Simulation summary

crystal  method  VL shift on addition of the two-dimensional layer [eV]
monolayer WSSe (Se side down) on Zn(10-10)  r²SCAN+rVV10  0.671
monolayer MoSSe (Se side down) on Zn(10-10)  r²SCAN+rVV10  0.831